DFT results

With r2SCAN meta-GGA, we obtain for ZrPtZn$_{3}$ [P2$_{1}$/m] a ρλ figure of merit along the worst transport axis of 21.1 ×10⁻¹⁶ Ω m².

With r2SCAN meta-GGA, we obtain for Ta$_{3}$Mo [P2$_{1}$/m] (remark: metallic, and in good metals electrons carry most of the heat) a ratio of bulk modulus to shear modulus of 2.91, a longitudinal sound velocity of 4.55 km/s, a sound velocity v$_{T}$ (shear mode) of 2.21 km/s, a mean acoustic wave velocity of 2.48 km/s, a Θ$_{D}$ of 285 K and a κ$_{min}$ of 0.74 W/mK.

With r2SCAN meta-GGA, we obtain for BaAg$_{2}$SiSeS$_{3}$ [P1] an elastic stiffness constant C$_{11}$ of 68.4 GPa, an elastic stiffness constant C$_{12}$ of 33.7 GPa, an elastic stiffness constant C$_{13}$ of 31.9 GPa, an elastic stiffness constant C$_{22}$ of 64.3 GPa, an elastic stiffness constant C$_{23}$ of 33.1 GPa and an elastic stiffness constant C$_{33}$ of 82.0 GPa.

With r2SCAN meta-GGA, we obtain for Ba2ScTiS6 [R-3m] an average Bader charge of Ba of 1.57 e, an average Bader charge of Sc of 1.82 e, an average Bader charge of Ti of 1.88 e and an average Bader charge of S of -1.14 e.

With r2SCAN+rVV10, we obtain for NbOF3 [Aem2] a CB effective mass m$_{n}$* within the layers of 0.56 m₀, a conduction-band density-of-states effective mass of 2.3 m₀, an effective density of states at the conduction band edge at 300 K of 8.6e+19 cm⁻³, an energy separation to the next conduction band of 1.07 eV, an effective mass (holes) of 1.6 m₀ and an effective mass of holes within the layers of 1.1 m₀.

With r2SCAN meta-GGA, we obtain for Ti$_{5}$RuRh$_{4}$ [P4/mmm] a ΔH$_{f}$ of -0.79 eV per atom.

Calculations on B20 RhSi with r2SCAN meta-GGA yield a N(E$_{F}$) of 0.12 per eV per atom.

With r2SCAN meta-GGA, we obtain for Sc$_{3}$Sb$_{2}$Se [Immm] an elastic stiffness constant C$_{44}$ of 32.9 GPa, an elastic stiffness constant C$_{55}$ of 71.2 GPa and an elastic stiffness constant C$_{66}$ of 35.0 GPa.